- InGaZnO4 (amorphous, low density, 5.24 g/cm³), In atom (bonded to 5 O at 2.00 to 2.64 Å), defect-free, quenched sample 3: LAK on r2SCAN geometries (remark: such values missed their lab check, which had only other elements; a learned potential made the glass) quadrupole coupling C_Q of ¹¹⁵In 353 MHz